We ran ωB97M-V//ωB97X-D3(BJ) on gaseous SnCl3(NEt2) (name: trichloro(diethylamido)tin) (remark: not checked against measurements) and found that its ionization energy without geometry relaxation is 8.79 eV, its electron affinity at the fixed neutral geometry is 0.41 eV, its adiabatic electron affinity E_ea is 1.89 eV and its VDE (anion) is 3.23 eV.
When free-standing monolayer 1T-HfSe2 with two Se vacancies, one in each face and as close as they can be (in a periodic sheet of 46 atoms) is calculated with HSE06+rVV10 on r2SCAN+rVV10 geometries (remark: the spin state depends on the k-mesh), the top filled electronic level, measured from the vacuum level is -4.94 eV and the LUMO energy relative to the vacuum level is -4.68 eV.
When an F atom (in F5Mo; bonded to Mo, and to 2 Hf of the surface) of the adsorbed product of the step MoF6 → MoF5* + F* on bare monoclinic-phase HfO2 (-111) substrate (coverage 0.76 per nm²) is calculated with PBEsol ΔSCF on r2SCAN+rVV10 geometries (remark: not checked against measurements; the product may have lower forms), the ΔE_B(F 1s) relative to Mo-bonded F in MoF6 gas is -2.91 eV.
We ran LAK on r2SCAN geometries on an O atom (bonded to 1 Ga and 2 Zn; 1.70 Å from the defect) at an O vacancy holding two H (charge +2; as one H on metal and a hydroxyl; the missing O was bonded to 2 In and 1 Zn; nearest metals In at 2.1 Å, In at 2.1 Å, Zn at 2.6 Å, Zn at 3.6 Å and Zn at 3.6 Å) in low-density amorphous InGaZnO4 (5.53 g/cm³) (remark: such values missed their lab check; a learned potential made the glass) and found that its NQCC C_Q for ¹⁷O is 3.14 MHz.
We ran ωB97M-V/C-PCM//B3LYP-D4 on F⁻-assisted hydrolysis of the Si–O bond in Si(OSiH3)2F-OSiH3 (SiO2 cluster model) in aqueous solution (3 further explicit waters, etchant at 1 mol/L, associative path) (remark: this method missed its lab check) and found that its Gibbs free energy of the product complex relative to the separated reactants at 25 °C is 26.0 kJ/mol.
When a 5-atom Au cluster on monolayer 1T-HfS2 (lowest form found, unreacted with the surface) is calculated with rev-vdW-DF2 (remark: the same calculation in r2SCAN+rVV10 missed its lab check), the E_f/atom, referenced to the bulk metal is 1.13 eV, the cohesive energy per atom of the adsorbed cluster, including its bonding to the surface, vs. free atoms (positive = bound) is 2.24 eV and the energy to split into supported clusters of 3 and 2 atoms is 1.35 eV.
When an O atom (bonded to 1 Si at 1.62 Å and 1 Ti at 1.84 Å with an angle of 133°; 2.0 Å into the amorphous SiO2 from the electrode's outer plane) in a stack of TiN(001)/a-HfO2/a-SiO2/TiN(001) with 1.7 nm⁻² of excess O is calculated with PBEsol ΔSCF on r2SCAN geometries (remark: atoms' shifts narrowly missed their lab check; one small model of the interface; the shift's zero is unsure by a few tenths of an eV; includes this model's interface dipole), the O 1s binding energy shift relative to the average in amorphous HfO2 at 3 to 5.5 Å from the metal is -0.98 eV, the initial-state O 1s binding-energy shift, referenced to the average in the a-HfO2 at 3–5.5 Å from the metal is -0.95 eV and the screening contribution to the O 1s binding energy shift relative to the average at 3–5.5 Å from the metal in amorphous HfO2 is -0.03 eV.
When a Rh substitutional in c-silicon (net spin 0 μB at charge +1 and 1 μB at charge 0) is calculated with HISS (remark: such values missed their lab check), the emission bandwidth at 0 K for electron capture by a center of charge +1 is 0.13 eV and the emission bandwidth at 0 K for hole capture by a center of charge 0 is 0.14 eV.